r²SCAN+rVV10 gives CsAgBeCl4 (#11) a me* of 0.55 m₀. r²SCAN predicts that AcCrPuO6 (#163) has an effective density of states at the valence band edge at 300 K of 3.4e+20 cm^-3, an energy separation to the next valence band of the same spin of 0.00 eV and a magnitude of the VBM offset between spin channels of 1.36 eV. r²SCAN predicts that Ca3Rh2Zn4 (#12) has an elastic constant C44 of 21.6 GPa, an elastic constant C55 of 20.2 GPa, an elastic constant C66 of 33.8 GPa, an elastic constant C15 of -3.4 GPa, an elastic constant C25 of -6.2 GPa and an elastic constant C35 of -9.2 GPa. r²SCAN predicts that Sr2LaPd4Ge4 (#71) has a bulk modulus of 86 GPa. r²SCAN+rVV10 predicts that Tl3CaPu2Te6 (#12) has a thallium 6s density of states at the Fermi energy per eV per thallium atom of 0.014, a thallium 6p density of states at the Fermi energy per eV per thallium atom of 0.013, a calcium 3d density of states at the Fermi energy per eV per calcium atom of 0.019, a plutonium 6d density of states at the Fermi energy per eV per plutonium atom of 0.029, a plutonium 5f density of states at the Fermi energy per eV per plutonium atom of 1.74 and a tellurium 5s density of states at the Fermi energy per eV per tellurium atom of 0.002. r²SCAN+rVV10 gives EuMnBi2 (I4/mmm) an atomic volume of 28.2 Å3/atom. r²SCAN+rVV10 predicts that BaGdAgPo3 (Cmcm) has a Gd NQCC (absolute value) of 95.1 MHz, a frequency of the uppermost Gd NQR line of 52.3 MHz, a main component Vzz of the EFG tensor at Ag of 1.50 ×10²¹ V/m² and a quadrupole asymmetry parameter for silver of 0.89. r²SCAN gives Mn(BH4)2 (#142) a me* in the ab plane of 3.0 m₀ and an electron effective mass along c of 2.2 m₀.